| crystal | space group | system | method | remark | result |
|---|---|---|---|---|---|
| YFeC2 | P4/nmm | - | HSE03 | - | electronic DOS in a window of about ±0.2 eV centered on the Fermi energy 0.366 states/eV per atom; spin polarisation in the vicinity of the Fermi level 1.62 %; largest on-site spin moment 2.210 μB |
| Mg<sub>3</sub>Zn<sub>3</sub>S<sub>4</sub>Se<sub>2</sub> | No. 156 | - | HSE | - | volume 22 Å³/atom |
| Rb2KNb3O9 | P3m1 | at 6 GPa | r²SCAN | - | volume 13 Å³/atom |
| C<sub>4</sub>H<sub>8</sub>N<sub>10</sub>O<sub>8</sub> | No. 2 | +3% biaxial strain in the (001) plane, other dimensions held | rVV10 | doubtful | electron band mass 5.95 m₀ |
| PtN2O2 | R-3m | +2.4% uniaxial strain along [1-100], other dimensions held | r2SCAN+D3(BJ) | - | strong optical absorption onset E<sub>onset</sub> at 10 μm⁻¹ 2.446 eV; optical reflectance for 589 nm light 21.84 %; real part of the complex refractive index at 589 nm 2.755; k (589 nm) 0.002; real part of the complex refractive index at 193 nm 1.453; k (193 nm) 1.077 |
| Fe<sub>3</sub>Co<sub>4</sub>Ni<sub>3</sub> | No. 156 | - | GGA-PBEsol | doubtful | net magnetization 0.9 Bohr magnetons per atom |
| Ti4CrNi3 | P4/mmm | - | r²SCAN | - | electronic DOS in a window of about ±0.2 eV centered on the Fermi energy 1.135 states/eV per atom |
| SbTeBr | P3m1 | on the lattice of SbSeBr | PBEsol+D3 | - | theoretical direct band gap 0.765 eV |
| PbCd<sub>3</sub>S<sub>4</sub> | No. 6 | +2.25% biaxial strain in the (001) plane, other dimensions held | LAK | - | electron band mass 0.30 m₀ |
| YBiO<sub>2</sub>Se | No. 63 | +2.4% biaxial strain in the (100) plane | PET-OMAD-S (machine-learned potential) | - | volume 18 Å³/atom |
| Ag<sub>9</sub>Pt | No. 47 | - | GGA-PBEsol | - | formation energy per atom 0.0 eV per atom |
| Pt<sub>3</sub>Ag<sub>5</sub> | No. 65 | - | LDA | - | electronic DOS in a window of about ±0.2 eV centered on the Fermi energy 0.487 states/eV per atom |
| P | Pm-3m | - | SCAN+rVV10 | - | electronic DOS in a window of about ±0.2 eV centered on the Fermi energy 0.293 states/eV per atom; mean magnitude of the group velocity on the Fermi surface 16.48 10⁵ m/s |
| CoGaAl2 | Cmcm | -3% biaxial strain in the (010) plane | HSE | - | theoretical band-gap energy 0.0 eV |
| thallium manganese fluoride (TlMnF<sub>3</sub>) | No. 221 | +2% uniaxial strain along [001], other dimensions held | AM05 | - | net magnetization 0.0 Bohr magnetons per atom |
| Sn<sub>5</sub>C<sub>4</sub>O | No. 71 | -3% biaxial strain in the (001) plane | GGA-PBEsol | - | volume 13 Å³/atom |